Ta(CH3)3(NH2)Cl + NH3 → Ta(CH3)3(NH2)2 + HCl (gas-phase protonolysis) / ωB97X-D3(BJ) / reaction entropy at 298 K and 1 bar -21.5 J/(mol K) / zero-point contribution to the reaction enthalpy -9.2 kJ/mol
metathesis reaction SiF4 + SiH2I2 → SiF3I + SiH2FI in the gas phase / ωB97X-D3(BJ) / reaction entropy at 298 K and 1 bar 20.3 J/(mol K) / zero-point contribution to the reaction enthalpy -0.5 kJ/mol